interstitial C near the interface of SiO2 on the polar faces of 4H-SiC (0.9 Å into the amorphous SiO2 from interface 1, the Si face, (0001), of 4H-SiC against SiO2, bonded to 1 C + 1 O + 1 Si at charge +2, bonded to 1 C + 2 Si at charge -2) was studied in HSE06 (remark: one site in one model; the defect moves or rebonds away from this site), where its net spin moment (charge state -2) equals 0.00 μB, its length of the C atom's shortest bond, to C (charge state -2) equals 1.349 Å and its intrinsic atomic orbital (IAO) charge of the C atom (charge state -2) equals -0.56 e.